Simulation summary

We ran DFT (PBEsol) on rhombohedral Ta5CN4 [R-3m, No. 166] (under an applied pressure of 1.5 GPa) and found that its change in volume is -0.438 %. When trigonal Sn2Ge3Si3 [P3m1, No. 156] (under an applied pressure of 8 GPa) is calculated with DFT (PBEsol), the change in volume is -9.454 %. When tetragonal PbZnS2 [P4mm, No. 99] (under an applied pressure of 1 GPa) is calculated with rev-vdW-DF2, the change in volume is -2.683 %. When trigonal ScGe2SbTe5 [P3m1, No. 156] (under an applied pressure of 2 GPa) is calculated with rev-vdW-DF2, the change in volume is -4.107 %. We ran DFT (r2SCAN) on rhombohedral CuSbS2 [R3m, No. 160] (under an applied pressure of 8 GPa) and found that its change in volume is -11.51 %. When tetragonal Gd2SiWO8 [I-4, No. 82] (under an applied pressure of 2 GPa) is calculated with DFT (PBEsol), the change in volume is -1.233 %. We ran DFT (PBEsol) on tetragonal Hf2SnSrO6 [P4/mmm, No. 123] (under an applied pressure of 4 GPa) and found that its change in volume is -2.130 %. We ran rev-vdW-DF2 on tetragonal SnMgGe2O4 [I4mm, No. 107] (under an applied pressure of 1 GPa) and found that its change in volume is -1.964 %. We ran DFT (r2SCAN) on hexagonal Ti3C2Ge [P63/mmc, No. 194] (under an applied pressure of 3 GPa) and found that its change in volume is -1.530 %. We ran rev-vdW-DF2 on AlBN2 [P3m1] (at 4 GPa) and found that its change in volume is -1.761 %. We ran DFT (PBE) on tetragonal CuCo2 [I4/mcm, No. 140] (under an applied pressure of 6 GPa) and found that its change in volume is -3.369 %. When trigonal ScYTi2O6 [P3m1, No. 156] (under an applied pressure of 3 GPa) is calculated with DFT (PBE), the change in volume is -2.051 %. When trigonal GeSi3O8 [P3, No. 143] (under an applied pressure of 6 GPa) is calculated with DFT (r2SCAN), the change in volume is -11.21 %. When trigonal ZnCdTe2 [P3m1, No. 156] (under an applied pressure of 6 GPa) is calculated with DFT (PBEsol), the change in volume is -10.02 %. We ran DFT (PBE) on Au7Ag3Sn2Bi3 [P3m1] (at 3 GPa) and found that its change in volume is -3.736 %. When rhombohedral GaPt8Sc2Sb [R3m, No. 160] (under an applied pressure of 3 GPa) is calculated with DFT (PBEsol), the change in volume is -1.782 %. We ran DFT (PBE) on tetragonal SnZrSr2O6 [P4/mmm, No. 123] (under an applied pressure of 3 GPa) and found that its change in volume is -1.926 %. We ran DFT (PBE) on rhombohedral Ge7Si3 [R3m, No. 160] (under an applied pressure of 1 GPa) and found that its change in volume is -1.414 %. We ran DFT (PBEsol) on Zr2PbO3 [P-6m2] (at 9 GPa) and found that its change in volume is -7.904 %. When CuGaO2 [I4mm] (at 16 GPa) is calculated with r2SCAN+D3(BJ), the change in volume is -17.72 %. We ran DFT (PBE) on tetragonal InAgTe2 [P-4m2, No. 115] (under an applied pressure of 1 GPa) and found that its change in volume is -2.458 %. We ran DFT (PBE) on tetragonal TaSbO5 [I4mm, No. 107] (under an applied pressure of 1.5 GPa) and found that its change in volume is -1.279 %. We ran DFT (PBEsol) on tetragonal MoVN2 [P4/mmm, No. 123] (under an applied pressure of 6 GPa) and found that its change in volume is -1.716 %. When α-Ti [P63/mmc, No. 194] (under an applied pressure of 16 GPa) is calculated with DFT (PBEsol), the change in volume is -10.52 %.